{"compound": "cubic Y2O3", "space_group": "Ia-3", "system": "N on O's site next to Si on Y's site, in its lowest form at each charge", "method": "r²SCAN", "remark": "not checked against measurements", "P_min (q = 0), lowest principal value of the elastic dipole tensor P_ij (P > 0 for expansion) [eV]": -14.1, "intermediate principal elastic dipole component, charge 0 (sign convention: positive = expansive) [eV]": -12.5, "largest eigenvalue of the defect force-dipole tensor at charge 0 (positive when the defect expands the lattice) [eV]": -9.1}
{"compound": "zinc-blende GaAs", "space_group": "F-43m", "system": "Ga on As's site, in its lowest form at each charge", "method": "DD-r²SCAN", "remark": "the spin is unsure", "P_min (q = 0), lowest principal value of the elastic dipole tensor P_ij (P > 0 for expansion) [eV]": -2.9, "intermediate principal elastic dipole component, charge 0 (sign convention: positive = expansive) [eV]": 6.4, "largest eigenvalue of the defect force-dipole tensor at charge 0 (positive when the defect expands the lattice) [eV]": 6.4}
{"compound": "α-quartz silica", "system": "Al-Ga pair (AlSi–GaSi), ground-state configuration in each charge state", "method": "DD-r²SCAN", "remark": "the pair may not be bound; not checked against measurements", "P_min (q = -2, E_F at VBM), lowest principal value of the elastic dipole tensor P_ij (P > 0 for expansion) [eV]": 1.2, "P_2 (principal elastic dipole components ordered P_1 ≤ P_2 ≤ P_3, positive = expansive), q = -2, E_F = E_VBM [eV]": 3.0, "maximum principal elastic dipole, charge -2, E_F − E_VBM = 0 (positive for expansion) [eV]": 6.2}
{"compound": "AlN (aluminum nitride)", "system": "Mg-Ti pair (MgAl–TiAl), ground-state configuration in each charge state", "method": "HSEsol", "remark": "not checked against measurements", "P_min (q = +1, E_F at VBM), lowest principal value of the elastic dipole tensor P_ij (P > 0 for expansion) [eV]": 9.5, "P_2 (principal elastic dipole components ordered P_1 ≤ P_2 ≤ P_3, positive = expansive), q = +1, E_F = E_VBM [eV]": 10.5, "maximum principal elastic dipole, charge +1, E_F − E_VBM = 0 (positive for expansion) [eV]": 10.7}
{"compound": "polar orthorhombic hafnium oxide", "space_group": "Pca21", "system": "C-N pair (CO–NO), ground-state configuration in each charge state", "method": "HSE", "remark": "not checked against measurements", "P_min (q = +1, E_F at VBM), lowest principal value of the elastic dipole tensor P_ij (P > 0 for expansion) [eV]": -7.2, "P_2 (principal elastic dipole components ordered P_1 ≤ P_2 ≤ P_3, positive = expansive), q = +1, E_F = E_VBM [eV]": 9.6, "maximum principal elastic dipole, charge +1, E_F − E_VBM = 0 (positive for expansion) [eV]": 19.3}
{"compound": "cubic diamond (carbon)", "system": "Pt on a lattice site (PtC), ground-state configuration in each charge state", "method": "r²SCAN", "remark": "the spin is unsure", "P_min (q = 0), lowest principal value of the elastic dipole tensor P_ij (P > 0 for expansion) [eV]": 29.4, "intermediate principal elastic dipole component, charge 0 (sign convention: positive = expansive) [eV]": 30.8, "largest eigenvalue of the defect force-dipole tensor at charge 0 (positive when the defect expands the lattice) [eV]": 64.0}
{"compound": "3C-SiC", "space_group": "F-43m", "system": "interstitial Pd, in the lowest form on its migration path", "method": "HSE", "remark": "not checked against measurements", "P_min (q = +1, E_F at VBM), lowest principal value of the elastic dipole tensor P_ij (P > 0 for expansion) [eV]": 19.7, "P_2 (principal elastic dipole components ordered P_1 ≤ P_2 ≤ P_3, positive = expansive), q = +1, E_F = E_VBM [eV]": 23.7, "maximum principal elastic dipole, charge +1, E_F − E_VBM = 0 (positive for expansion) [eV]": 36.4}
{"compound": "AlAs (aluminum arsenide)", "system": "Be-vacancy pair (BeAl–VAs), ground-state configuration in each charge state", "method": "DD-r²SCAN", "remark": "not checked against measurements", "P_min (q = -1, E_F at VBM), lowest principal value of the elastic dipole tensor P_ij (P > 0 for expansion) [eV]": -20.4, "P_2 (principal elastic dipole components ordered P_1 ≤ P_2 ≤ P_3, positive = expansive), q = -1, E_F = E_VBM [eV]": -9.8, "maximum principal elastic dipole, charge -1, E_F − E_VBM = 0 (positive for expansion) [eV]": -5.8}
{"compound": "HfZrO4", "space_group": "Pc", "system": "Sr on Hf's site next to Ti on Hf's site, an ordered alloy, in its lowest form at each charge", "method": "DD-r²SCAN", "remark": "not checked against measurements", "P_min (q = -2, E_F at VBM), lowest principal value of the elastic dipole tensor P_ij (P > 0 for expansion) [eV]": 11.4, "P_2 (principal elastic dipole components ordered P_1 ≤ P_2 ≤ P_3, positive = expansive), q = -2, E_F = E_VBM [eV]": 14.9, "maximum principal elastic dipole, charge -2, E_F − E_VBM = 0 (positive for expansion) [eV]": 24.4}
{"compound": "BN (boron nitride)", "space_group": "F-43m", "system": "Mg-Si pair (MgB–SiB), ground-state configuration in each charge state", "method": "HSE", "remark": "not checked against measurements", "P_min (q = +1, E_F at VBM), lowest principal value of the elastic dipole tensor P_ij (P > 0 for expansion) [eV]": 37.3, "P_2 (principal elastic dipole components ordered P_1 ≤ P_2 ≤ P_3, positive = expansive), q = +1, E_F = E_VBM [eV]": 43.4, "maximum principal elastic dipole, charge +1, E_F − E_VBM = 0 (positive for expansion) [eV]": 44.0}
{"compound": "hexagonal La2O3", "space_group": "P-3m1", "system": "F on O's site next to a vacancy of O, in its lowest form at each charge", "method": "HSE", "remark": "the spin is unsure; the supercell may bias an open shell's anisotropy; not checked against measurements", "P_min (q = -3, E_F at VBM), lowest principal value of the elastic dipole tensor P_ij (P > 0 for expansion) [eV]": 6.5, "P_2 (principal elastic dipole components ordered P_1 ≤ P_2 ≤ P_3, positive = expansive), q = -3, E_F = E_VBM [eV]": 16.5, "maximum principal elastic dipole, charge -3, E_F − E_VBM = 0 (positive for expansion) [eV]": 19.4}
{"compound": "cubic scandium oxide", "space_group": "Ia-3", "system": "F-F pair (FO–FO), ground-state configuration in each charge state", "method": "r²SCAN", "remark": "the pair may not be bound; not checked against measurements", "P_min (q = +2, E_F at VBM), lowest principal value of the elastic dipole tensor P_ij (P > 0 for expansion) [eV]": 1.9, "P_2 (principal elastic dipole components ordered P_1 ≤ P_2 ≤ P_3, positive = expansive), q = +2, E_F = E_VBM [eV]": 4.1, "maximum principal elastic dipole, charge +2, E_F − E_VBM = 0 (positive for expansion) [eV]": 4.5}
{"compound": "ZrSiO4", "space_group": "I41/amd", "system": "N on O's site next to Y on Zr's site, in its lowest form at each charge", "method": "HSE", "remark": "the supercell may bias an open shell's anisotropy; not checked against measurements", "P_min (q = 0), lowest principal value of the elastic dipole tensor P_ij (P > 0 for expansion) [eV]": 11.8, "intermediate principal elastic dipole component, charge 0 (sign convention: positive = expansive) [eV]": 16.2, "largest eigenvalue of the defect force-dipole tensor at charge 0 (positive when the defect expands the lattice) [eV]": 18.7}
{"compound": "α-alumina", "space_group": "R-3c", "system": "Mg-Y pair (MgAl–YAl), ground-state configuration in each charge state", "method": "HSE", "remark": "the supercell may bias an open shell's anisotropy; not checked against measurements", "P_min (q = +1, E_F at VBM), lowest principal value of the elastic dipole tensor P_ij (P > 0 for expansion) [eV]": 26.7, "P_2 (principal elastic dipole components ordered P_1 ≤ P_2 ≤ P_3, positive = expansive), q = +1, E_F = E_VBM [eV]": 29.9, "maximum principal elastic dipole, charge +1, E_F − E_VBM = 0 (positive for expansion) [eV]": 35.8}
{"compound": "hafnon (hafnium silicate)", "system": "Cl-vacancy pair (ClO–VO), in the lowest-energy configuration along its migration path", "method": "HSE", "remark": "not checked against measurements", "P_min (q = +1, E_F at VBM), lowest principal value of the elastic dipole tensor P_ij (P > 0 for expansion) [eV]": -2.6, "P_2 (principal elastic dipole components ordered P_1 ≤ P_2 ≤ P_3, positive = expansive), q = +1, E_F = E_VBM [eV]": 5.4, "maximum principal elastic dipole, charge +1, E_F − E_VBM = 0 (positive for expansion) [eV]": 22.5}
{"compound": "monoclinic ZrO2", "space_group": "P21/c", "system": "interstitial Co, in the lowest form on its migration path", "method": "r²SCAN", "remark": "a rival form or path lies close; the supercell may bias an open shell's anisotropy; not checked against measurements", "P_min (q = +2, E_F at VBM), lowest principal value of the elastic dipole tensor P_ij (P > 0 for expansion) [eV]": 0.4, "P_2 (principal elastic dipole components ordered P_1 ≤ P_2 ≤ P_3, positive = expansive), q = +2, E_F = E_VBM [eV]": 7.1, "maximum principal elastic dipole, charge +2, E_F − E_VBM = 0 (positive for expansion) [eV]": 11.0}
{"compound": "quartz-type germanium dioxide", "system": "F interstitial (F_i), in the lowest-energy configuration along its migration path", "method": "r²SCAN", "remark": "a rival form or path lies close; not checked against measurements", "P_min (q = +1, E_F at VBM), lowest principal value of the elastic dipole tensor P_ij (P > 0 for expansion) [eV]": 0.7, "P_2 (principal elastic dipole components ordered P_1 ≤ P_2 ≤ P_3, positive = expansive), q = +1, E_F = E_VBM [eV]": 1.8, "maximum principal elastic dipole, charge +1, E_F − E_VBM = 0 (positive for expansion) [eV]": 3.1}
{"compound": "rutile tin dioxide", "space_group": "P42/mnm", "system": "Os incorporated on the Sn sublattice (OsSn), ground-state configuration in each charge state", "method": "DD-r²SCAN", "remark": "not checked against measurements", "P_min (q = +2, E_F at VBM), lowest principal value of the elastic dipole tensor P_ij (P > 0 for expansion) [eV]": -9.4, "P_2 (principal elastic dipole components ordered P_1 ≤ P_2 ≤ P_3, positive = expansive), q = +2, E_F = E_VBM [eV]": -7.0, "maximum principal elastic dipole, charge +2, E_F − E_VBM = 0 (positive for expansion) [eV]": -2.4}
{"compound": "Si (silicon)", "system": "Pt-Se pair (PtSi–SeSi), ground-state configuration in each charge state", "method": "r²SCAN", "P_min (q = +2, E_F at VBM), lowest principal value of the elastic dipole tensor P_ij (P > 0 for expansion) [eV]": -3.9, "P_2 (principal elastic dipole components ordered P_1 ≤ P_2 ≤ P_3, positive = expansive), q = +2, E_F = E_VBM [eV]": -3.9, "maximum principal elastic dipole, charge +2, E_F − E_VBM = 0 (positive for expansion) [eV]": 13.5}
{"compound": "sinoite (disilicon dinitride oxide)", "system": "Pt interstitial (Pt_i), in the lowest-energy configuration along its migration path", "method": "r²SCAN", "remark": "a rival form or path lies close; not checked against measurements", "P_min (q = 0), lowest principal value of the elastic dipole tensor P_ij (P > 0 for expansion) [eV]": 3.3, "intermediate principal elastic dipole component, charge 0 (sign convention: positive = expansive) [eV]": 5.1, "largest eigenvalue of the defect force-dipole tensor at charge 0 (positive when the defect expands the lattice) [eV]": 7.2}
{"compound": "ZnO (zinc oxide)", "system": "vanadium incorporated on the Zn sublattice, ground-state configuration in each charge state", "method": "r²SCAN", "remark": "not checked against measurements", "P_min (q = +2, E_F at VBM), lowest principal value of the elastic dipole tensor P_ij (P > 0 for expansion) [eV]": 4.8, "P_2 (principal elastic dipole components ordered P_1 ≤ P_2 ≤ P_3, positive = expansive), q = +2, E_F = E_VBM [eV]": 7.0, "maximum principal elastic dipole, charge +2, E_F − E_VBM = 0 (positive for expansion) [eV]": 7.8}
{"compound": "Ge (germanium)", "system": "As-Sb pair (AsGe–SbGe), ground-state configuration in each charge state", "method": "r²SCAN", "P_min (q = 0), lowest principal value of the elastic dipole tensor P_ij (P > 0 for expansion) [eV]": 4.6, "intermediate principal elastic dipole component, charge 0 (sign convention: positive = expansive) [eV]": 4.6, "largest eigenvalue of the defect force-dipole tensor at charge 0 (positive when the defect expands the lattice) [eV]": 10.6}
{"compound": "wurtzite BeO", "space_group": "P63mc", "system": "Li on Be's site next to Li on Be's site, in its lowest form at each charge", "method": "HSE", "remark": "not checked against measurements", "P_min (q = +1, E_F at VBM), lowest principal value of the elastic dipole tensor P_ij (P > 0 for expansion) [eV]": 4.6, "P_2 (principal elastic dipole components ordered P_1 ≤ P_2 ≤ P_3, positive = expansive), q = +1, E_F = E_VBM [eV]": 21.5, "maximum principal elastic dipole, charge +1, E_F − E_VBM = 0 (positive for expansion) [eV]": 25.8}